{"formula": "Si5C", "sg": "I-4m2, No. 119", "case": "+1% uniaxial strain along [001]", "xc": "GFN1-xTB (tight binding)", "V/N [Å3/atom]": 17.9}
{"formula": "Rb3Cl2I", "sg": "P-6m2, No. 187", "xc": "HSE06@PBE", "calculated minimum direct band gap [eV]": 4.536}
{"formula": "TiSSe", "sg": "P-6m2, No. 187", "case": "P-6m2 order with 50% unlike pairs", "xc": "PBE+D3(BJ)", "energy per atom referenced to the P-6m2-ordered phase with 0% unlike pairs [meV atom⁻¹]": -7.835}
{"formula": "SiGe7", "sg": "Pmm2", "case": "+1% biaxial strain in the (001) plane", "xc": "Tersoff (force field)", "V/N [Å3/atom]": 22.6}
{"formula": "Mg2ZnCd3SSe5", "sg": "P3m1, No. 156", "xc": "HSE", "calculated minimum direct band gap [eV]": 1.882}
{"formula": "In2GaAlN4", "sg": "Cm", "case": "-2% uniaxial strain along [100]", "xc": "PET-OMat-S (machine-learned potential)", "energy relative to the unstrained structure [meV atom⁻¹]": 3.397, "uniaxial stress (tension positive) [GPa]": -4.046}
{"formula": "Sc2AsPO8", "sg": "I-4m2", "case": "+1.5% biaxial strain in the (001) plane, other dimensions held", "xc": "r²SCAN", "CBM effective mass [m₀]": 0.90}
{"formula": "Ir2Pd", "sg": "I4/mmm", "case": "+1.6% biaxial strain in the (001) plane", "xc": "PET-OMat-S (machine-learned potential)", "remark": "without LO-TO splitting", "highest optical phonon frequency at Γ [cm-1]": 187}
{"formula": "RbScCuN2", "sg": "P-4m2, No. 115", "xc": "GGA-PBEsol", "remark": "doubtful", "V/N [Å3/atom]": 18.4}
{"formula": "Sn2SiC", "sg": "Cm, No. 8", "xc": "r²SCAN", "theoretical density [g/cm³]": 5.825, "average nearest-neighbor distance ⟨d_NN⟩ [Å]": 2.198, "a [Å]": 17.49, "unit-cell parameter b [Å]": 3.220, "unit-cell parameter c [Å]": 5.670, "interaxial angle β in the conventional cell [degrees]": 97.72}
{"formula": "AsPSe3", "sg": "C2/m", "xc": "PBE+D3(BJ)", "remark": "without LO-TO splitting", "highest optical phonon frequency at Γ [cm-1]": 334}
{"formula": "SnGe", "sg": "C2/m", "xc": "GFN1-xTB (tight binding)", "V/N [Å3/atom]": 19.8}